DFT results

- Zr3O3N2 (Cm): r²SCAN (remark: signs depend on the cell's orientation) 23 component of the linear electro-optic tensor r -2.30 pm/V, 53 component of the linear electro-optic tensor r 2.15 pm/V, 31 component of the linear electro-optic tensor r 1.51 pm/V, 62 component of the linear electro-optic tensor r -1.45 pm/V, 11 component of the linear electro-optic tensor r -1.34 pm/V, 42 component of the linear electro-optic tensor r -1.33 pm/V
- Be2Si2As3P (C2): r²SCAN (remark: signs depend on the cell's orientation) 41 component of the linear electro-optic tensor r 0.63 pm/V, 61 component of the linear electro-optic tensor r -0.61 pm/V, 12 component of the linear electro-optic tensor r -0.59 pm/V, 63 component of the linear electro-optic tensor r 0.58 pm/V, 52 component of the linear electro-optic tensor r 0.57 pm/V, 43 component of the linear electro-optic tensor r 0.52 pm/V
- Cu2ZnSiTeS3 (Cm): r²SCAN (remark: signs depend on the cell's orientation) 62 component of the linear electro-optic tensor r -0.54 pm/V, 21 component of the linear electro-optic tensor r -0.45 pm/V, 42 component of the linear electro-optic tensor r 0.20 pm/V, 23 component of the linear electro-optic tensor r -0.20 pm/V
- Mg2TiSnO6 (R3): r²SCAN (remark: signs depend on the cell's orientation) 33 component of the linear electro-optic tensor r 9.28 pm/V, 51 component of the linear electro-optic tensor r 1.94 pm/V, 11 component of the linear electro-optic tensor r -1.12 pm/V, 22 component of the linear electro-optic tensor r -1.06 pm/V, 13 component of the linear electro-optic tensor r 0.92 pm/V, 41 component of the linear electro-optic tensor r -0.36 pm/V
- SeF (P1): r2SCAN and r2SCAN+rVV10 (remark: signs depend on the cell's orientation) 33 component of the linear electro-optic tensor r -7.76 pm/V, 51 component of the linear electro-optic tensor r -4.38 pm/V, 21 component of the linear electro-optic tensor r 4.01 pm/V, 13 component of the linear electro-optic tensor r -3.68 pm/V, 62 component of the linear electro-optic tensor r 3.38 pm/V, 61 component of the linear electro-optic tensor r 3.32 pm/V
- BaAl4Se7 (Pc): r2SCAN and r2SCAN+rVV10 (remark: signs depend on the cell's orientation) 31 component of the linear electro-optic tensor r -1.17 pm/V, 11 component of the linear electro-optic tensor r 1.10 pm/V, 21 component of the linear electro-optic tensor r -0.84 pm/V, 62 component of the linear electro-optic tensor r -0.83 pm/V
- Cu4Ga3AlSe8 (P1): r²SCAN (remark: signs depend on the cell's orientation) 21 component of the linear electro-optic tensor r 2.48 pm/V, 31 component of the linear electro-optic tensor r -2.40 pm/V, 62 component of the linear electro-optic tensor r 2.40 pm/V, 53 component of the linear electro-optic tensor r -2.33 pm/V, 63 component of the linear electro-optic tensor r 1.79 pm/V, 41 component of the linear electro-optic tensor r 1.74 pm/V
- BiScSe3 (R3m): r2SCAN and r2SCAN+rVV10 (remark: signs depend on the cell's orientation) 33 component of the linear electro-optic tensor r 17.0 pm/V, 22 component of the linear electro-optic tensor r -7.75 pm/V, 51 component of the linear electro-optic tensor r -5.09 pm/V, 13 component of the linear electro-optic tensor r 0.00 pm/V
- ZnSc2GeO6 (R3): r²SCAN (remark: signs depend on the cell's orientation) 13 component of the linear electro-optic tensor r -2.65 pm/V, 51 component of the linear electro-optic tensor r -1.23 pm/V, 22 component of the linear electro-optic tensor r -0.93 pm/V, 11 component of the linear electro-optic tensor r -0.90 pm/V, 33 component of the linear electro-optic tensor r 0.39 pm/V, 41 component of the linear electro-optic tensor r -0.09 pm/V
- Tl3VSe4 (I-43m): r2SCAN and r2SCAN+rVV10 (remark: signs depend on the cell's orientation) 41 component of the linear electro-optic tensor r -1.61 pm/V
- BaHfSi3O9 (P-6c2): r²SCAN (remark: signs depend on the cell's orientation) 22 component of the linear electro-optic tensor r -1.36 pm/V
- Ag3VSe2S2 (Cmm2): r2SCAN and r2SCAN+rVV10 (remark: signs depend on the cell's orientation) 33 component of the linear electro-optic tensor r 1.31 pm/V, 13 component of the linear electro-optic tensor r 1.01 pm/V, 51 component of the linear electro-optic tensor r 0.43 pm/V, 23 component of the linear electro-optic tensor r 0.09 pm/V, 42 component of the linear electro-optic tensor r -0.09 pm/V
- CIPS (copper indium phosphorus sulfide): r2SCAN and r2SCAN+rVV10 (remark: signs depend on the cell's orientation) 33 component of the linear electro-optic tensor r 7.12 pm/V, 31 component of the linear electro-optic tensor r 1.00 pm/V, 53 component of the linear electro-optic tensor r 0.46 pm/V, 51 component of the linear electro-optic tensor r 0.42 pm/V, 42 component of the linear electro-optic tensor r 0.40 pm/V, 23 component of the linear electro-optic tensor r -0.34 pm/V
- Ti3O3N2 (Cm): r²SCAN (remark: signs depend on the cell's orientation) 62 component of the linear electro-optic tensor r 5.13 pm/V, 11 component of the linear electro-optic tensor r 4.23 pm/V, 33 component of the linear electro-optic tensor r 3.91 pm/V, 53 component of the linear electro-optic tensor r -3.62 pm/V, 23 component of the linear electro-optic tensor r 3.01 pm/V, 21 component of the linear electro-optic tensor r 2.70 pm/V
- 2H-MoSeS (P63mc): r2SCAN and r2SCAN+rVV10 (remark: signs depend on the cell's orientation) 33 component of the linear electro-optic tensor r 5.17 pm/V, 51 component of the linear electro-optic tensor r 0.18 pm/V, 13 component of the linear electro-optic tensor r 0.12 pm/V
- TlClO3 (R3m): r²SCAN (remark: signs depend on the cell's orientation) 51 component of the linear electro-optic tensor r 7.56 pm/V, 13 component of the linear electro-optic tensor r 4.67 pm/V, 22 component of the linear electro-optic tensor r -4.53 pm/V, 33 component of the linear electro-optic tensor r -4.47 pm/V
- ZnGaAsS (R3m): r²SCAN (remark: signs depend on the cell's orientation) 33 component of the linear electro-optic tensor r 2.25 pm/V, 22 component of the linear electro-optic tensor r -1.35 pm/V, 51 component of the linear electro-optic tensor r -0.99 pm/V, 13 component of the linear electro-optic tensor r -0.92 pm/V
- Mg2Si5N8 (Cc): r²SCAN (remark: signs depend on the cell's orientation) 23 component of the linear electro-optic tensor r 0.06 pm/V, 62 component of the linear electro-optic tensor r 0.05 pm/V, 42 component of the linear electro-optic tensor r 0.04 pm/V, 31 component of the linear electro-optic tensor r 0.00 pm/V
- Pr3Si6N11 (P4bm): r²SCAN (remark: signs depend on the cell's orientation) 13 component of the linear electro-optic tensor r -1.97 pm/V, 33 component of the linear electro-optic tensor r -0.97 pm/V, 51 component of the linear electro-optic tensor r -0.68 pm/V
- BiGaS3 (Ama2): r2SCAN and r2SCAN+rVV10 (remark: signs depend on the cell's orientation) 23 component of the linear electro-optic tensor r -3.66 pm/V, 42 component of the linear electro-optic tensor r -2.54 pm/V, 51 component of the linear electro-optic tensor r 1.45 pm/V, 33 component of the linear electro-optic tensor r -0.51 pm/V, 13 component of the linear electro-optic tensor r -0.27 pm/V
- Ca2MgWN4 (Pmn21): r²SCAN (remark: signs depend on the cell's orientation) 33 component of the linear electro-optic tensor r 1.20 pm/V, 13 component of the linear electro-optic tensor r -0.86 pm/V, 23 component of the linear electro-optic tensor r -0.82 pm/V, 51 component of the linear electro-optic tensor r -0.61 pm/V, 42 component of the linear electro-optic tensor r -0.41 pm/V
- CdS (P63mc): r2SCAN and r2SCAN+rVV10 (remark: signs depend on the cell's orientation) 33 component of the linear electro-optic tensor r -3.28 pm/V, 13 component of the linear electro-optic tensor r 1.71 pm/V, 51 component of the linear electro-optic tensor r 1.67 pm/V
- InGeF7 (P21): r²SCAN (remark: signs depend on the cell's orientation) 22 component of the linear electro-optic tensor r -0.01 pm/V, 43 component of the linear electro-optic tensor r -0.01 pm/V
- Ag3PS4 (silver orthothiophosphate) (Pmn21): r²SCAN (remark: signs depend on the cell's orientation) 33 component of the linear electro-optic tensor r 3.89 pm/V, 13 component of the linear electro-optic tensor r -2.83 pm/V, 51 component of the linear electro-optic tensor r -2.00 pm/V, 23 component of the linear electro-optic tensor r -1.89 pm/V, 42 component of the linear electro-optic tensor r -1.53 pm/V